Formula; Symmetry; Functional; Result
K3CeY2S6; C2/m, #12; r2SCAN+rVV10; average volume per atom 26.3 Å³ per atom
lithium tartrate; P21/c, #14; r2SCAN+rVV10; theoretical min. direct gap 4.39 eV